one-shot HSE06 on r2SCAN+rVV10 orbitals and geometries run on freestanding anatase (I41/amd) TiO₂ (101) slab with 5 cation layers, unpassivated (remark: not checked against measurements; these methods wrongly put other TiO2 phases below rutile) finished: relative energy E_rel (bulk P42/mnm rutile = 0) = 50.7 meV per cation, bulk energy difference ΔE (parent crystal minus P42/mnm rutile) = -90.5 meV per cation